First-principles data

With HSE06, we obtain for β-mercury(II) chromate a calculated minimum direct band gap of 2.73 eV. Calculations on Cs3BiF6 in No. 225 with HSE06 yield a calculated minimum direct band gap of 6.06 eV. With HSE06, we obtain for LiFeS2 in I-42d a calculated minimum direct band gap of 2.72 eV. With HSE06, we obtain for Li2CdHfS4 in No. 31 a calculated minimum direct band gap of 3.95 eV.